Computed values

r²SCAN run on orthorhombic AgIn₂PN₄ (Pmn2₁, no. 31) finished: formation energy from the elements = -0.18 eV atom⁻¹
HSE06+D3 run on triclinic As₁₅Te₂S₁₆Br₁₅ (P1, no. 1), non-spin-polarized finished: formation energy from the elements = -0.25 eV atom⁻¹
r2SCAN+rVV10 run on hexagonal H₂SiCO (P6̄2m, no. 189) finished: formation energy from the elements = -1.06 eV atom⁻¹
r²SCAN run on hexagonal HfFeSn (P6₃mc, no. 186) finished: formation energy from the elements = -0.21 eV atom⁻¹
r2SCAN+U run on hexagonal CoPdO₂ (P6₃/mmc, no. 194) finished: formation energy from the elements = -0.99 eV atom⁻¹
r²SCAN run on monoclinic PbLaRhTiO₆ (Pc, no. 7) finished: formation energy from the elements = -2.45 eV atom⁻¹
r2SCAN+rVV10 run on cubic Ac₂O₃ (Ia3̄, no. 206) finished: formation energy from the elements = -3.63 eV atom⁻¹
HSE06 run on monoclinic Lu₂Hf₂O₇ (C2/m, no. 12) finished: formation energy from the elements = -3.60 eV atom⁻¹
r²SCAN run on hexagonal CaHgO₂ (P6₃/mmc, no. 194) finished: formation energy from the elements = -1.92 eV atom⁻¹
r²SCAN run on kesterite Cu₂ZnSiSe₄ finished: formation energy from the elements = -0.49 eV atom⁻¹
r²SCAN run on orthorhombic perovskite CaOsO₃, non-spin-polarized finished: formation energy from the elements = -1.93 eV atom⁻¹
r²SCAN run on trigonal Ta₁₂C₇ (P31m, no. 157) finished: formation energy from the elements = -0.63 eV atom⁻¹
r²SCAN run on trigonal ordered Ba₁.₅Sr₁.₅Mn₂CrO₉ (P321, no. 150) finished: formation energy from the elements = -2.59 eV atom⁻¹
r2SCAN+rVV10 run on Cs2TlYI6 (P21/c) finished: formation energy from the elements = -1.53 eV atom⁻¹
HSE06 run on KGaO2 (Pbca) finished: formation energy from the elements = -1.91 eV atom⁻¹
r2SCAN+rVV10 run on KTaSeS (P63mc) finished: formation energy from the elements = -1.22 eV atom⁻¹
HSE06 run on hexagonal Ca₅(PO₄)₃Br (P6₃/m, no. 176) finished: formation energy from the elements = -2.97 eV atom⁻¹
r²SCAN run on trigonal Ir₃Pt₂Pb₂Sn₄ (P3̄m1, no. 164) finished: formation energy from the elements = -0.27 eV atom⁻¹
r2SCAN+rVV10 run on rhombohedral Mg₃In₄ (R3̄, no. 148) finished: formation energy from the elements = -0.07 eV atom⁻¹
r²SCAN run on KSrPtIrO6 (P21/m) finished: formation energy from the elements = -1.39 eV atom⁻¹
r²SCAN run on monoclinic Zr₂O₃I₂ (C2/m, no. 12) finished: formation energy from the elements = -2.69 eV atom⁻¹
r²SCAN run on ScAsO3 (R-3) finished: formation energy from the elements = -2.52 eV atom⁻¹
r2SCAN+rVV10 run on hexagonal La₃AgSiSe₇ (P6₃, no. 173) finished: formation energy from the elements = -1.68 eV atom⁻¹
r2SCAN+U+rVV10 run on rhombohedral LuCuO₂ (R3̄m, no. 166) finished: formation energy from the elements = -2.65 eV atom⁻¹
r²SCAN run on trigonal MgBe₈C₃N₂ (P3̄m1, no. 164) finished: formation energy from the elements = -0.61 eV atom⁻¹
rev-vdW-DF2 run on rhombohedral SrPb₂SbAs (R3m, no. 160) finished: formation energy from the elements = -0.50 eV atom⁻¹
r²SCAN run on rhombohedral Sc₁₆Hf₁₅WN₃₂ (R3̄m, no. 166) finished: formation energy from the elements = -2.06 eV atom⁻¹
r2SCAN+rVV10 run on ThCo (R-3m) finished: formation energy from the elements = 0.00 eV atom⁻¹
r²SCAN run on triclinic Zn₂₀Ge₂Si₁₈AsN₃₉ (P1, no. 1) finished: formation energy from the elements = -0.85 eV atom⁻¹
r²SCAN run on triclinic Sr₇Bi₂Sn₂₃O₃₂ (P1, no. 1) finished: formation energy from the elements = -1.72 eV atom⁻¹
r²SCAN run on Nb3Cu2Pb2 (I4/mmm) finished: formation energy from the elements = 0.10 eV atom⁻¹
r2SCAN+rVV10 run on trigonal ordered PtTe₁.₅S₀.₅ (P3̄m1, no. 164) finished: formation energy from the elements = -0.36 eV atom⁻¹